We ran r2SCAN+rVV10 on orthorhombic Ba2BiSb in Amm2 and found that its absorptive part of the interband relative permittivity at 0.5 eV is 4.7, its absorptive part of the interband relative permittivity at 0.75 eV is 2.5, its absorptive part of the interband relative permittivity at 1 eV is 3.8, its absorptive part of the interband relative permittivity at 1.25 eV is 4.3, its absorptive part of the interband relative permittivity at 1.5 eV is 3.4 and its absorptive part of the interband relative permittivity at 2 eV is 10.

We ran r²SCAN on LaSc2Cu4Al in R-3m and found that its absorptive part of the interband relative permittivity at 3 eV is 9.7 and its absorptive part of the interband relative permittivity at 5 eV is 7.3.

When BaPdZnIn2 in P4/nmm is calculated with r²SCAN, the absorptive part of the interband relative permittivity at 3 eV is 7.0 and the absorptive part of the interband relative permittivity at 5 eV is 4.6.

When monoclinic Bi3Sb2SeY6 in C2/m is calculated with r2SCAN+rVV10, the absorptive part of the interband relative permittivity at 0.5 eV is 0.69, the absorptive part of the interband relative permittivity at 0.75 eV is 1.5, the absorptive part of the interband relative permittivity at 1 eV is 3.9, the absorptive part of the interband relative permittivity at 1.25 eV is 8.0, the absorptive part of the interband relative permittivity at 1.5 eV is 8.8 and the absorptive part of the interband relative permittivity at 2 eV is 11.